Calculations on a surface O atom (bonded to Zn, and to Sn of the adsorbate; 0.7 Å above the adsorbate-free surface's top heavy atom) beside the adsorbed product of the step O-SnMe(NMe2)2* + H2O → O-SnMe(NMe2)(OH)* + HNMe2 (earlier: SnMe(NMe2)3 binds at O-H and loses NMe2 as HNMe2) on hydroxylated wurtzite ZnO(0001), with 5.6 bridging OH per nm² (coverage 0.92 per nm²) with r2SCAN+rVV10 (remark: the slab has an unscreened polarization field; the product may have lower forms) yield a bond length O-Zn of 1.90 Å and a bond length O-Sn (to the adsorbate) of 1.96 Å.